Calculated properties

CuMnSb [I-4m2, no. 119] | AM05 | net magnetization 0.0 Bohr magnetons per atom
Ni3SeO6 [R3] | DFT-PBEsol | net magnetization 0.2 Bohr magnetons per atom
Gd2OsSi3 [P63/mmc, no. 194] | PBE+U | net magnetization 0.0 Bohr magnetons per atom
Li6CoB4O10 [P-1, no. 2] | DFT-r2SCAN | net magnetization 0.1 Bohr magnetons per atom
Sr2HfRuO6 [I4/m, no. 87] | DFT (LDA) | net magnetization 0.2 Bohr magnetons per atom
ScCoBO4 [Pmc21, no. 26] | PBE+U | net magnetization 0.0 Bohr magnetons per atom
Cu2V2O6Te [C2/m, no. 12] | PBE+U | net magnetization 0.4 Bohr magnetons per atom
ordered Co2Si0.75Ge0.25 [Pm, no. 6], +1.5% biaxial strain in the (001) plane | DFT-PBE | net magnetization 0.3 Bohr magnetons per atom
Mo3Fe3Sn2 [R-3m] | DFT-PBE | net magnetization 0.7 Bohr magnetons per atom
Cr2PSb [P-6m2] | r²SCAN+rVV10 (remark: not the ground state) | net magnetization 1.5 Bohr magnetons per atom
La3V5SnO14 [C2, no. 5] | PBE+U | net magnetization 0.1 Bohr magnetons per atom
vanadium disulfide (VS2), two-dimensional crystal, -2.4% biaxial strain in its plane | DFT-PBEsol (remark: doubtful) | net magnetization 0.0 Bohr magnetons per atom